Simulation summary

Sr3Ga3Al intermetallic (Imm2) by r2SCAN+rVV10 → net magnetic moment 0.00 μB/atom
LiZr3In4 intermetallic (P4/mmm) by PBEsol → net magnetic moment 0.00 μB/atom
Al7BN8 (Cm) by HSE06 → net magnetic moment 0.00 μB/atom
praseodymium rhodium bromide (PrRhBr) (P-3m1) by r2SCAN (remark: 4f moments left out) → net magnetic moment 0.00 μB/atom
lutetium bismuth oxide (LuBiO4) (P4/nbm) by HSE06 → net magnetic moment 0.00 μB/atom
malayaite (CaSnSiO5) by r2SCAN → net magnetic moment 0.00 μB/atom
rock-salt MgSe (Fm-3m) by HSEsol → net magnetic moment 0.00 μB/atom
GeSe2 (P-3m1) by optB88-vdW → net magnetic moment 0.00 μB/atom
zirconium zinc carbide (Zr3Zn3C) (Fd-3m) by r2SCAN → net magnetic moment 0.00 μB/atom
BaNiAl4 (Pmma) by r2SCAN → net magnetic moment 0.00 μB/atom
Ba4OF3 (R-3m) by r2SCAN → net magnetic moment 0.00 μB/atom
KPd4Tl6 intermetallic (I-42m) by r2SCAN → net magnetic moment 0.00 μB/atom
fergusonite lanthanum orthoniobate by HSEsol → net magnetic moment 0.00 μB/atom
Fe5Nb(PO4)6 (R3) by r2SCAN+U (remark: the magnetic order is undecided) → net magnetic moment 0.14 μB/atom
Fe8N (I4/mmm) by r2SCAN → net magnetic moment 2.34 μB/atom; vs expt.: saturation moment per atom 2.49 μB (α″, at unit-cell volume 205.8 A3)
Y5Si3N9 (Cmce) by HSE06 → net magnetic moment 0.00 μB/atom